DFT results

Q: What does DFT-PBEsol give for MoCrAs2 (Pmc21, orthorhombic)?
A: The volume is 14.7 Å³/atom.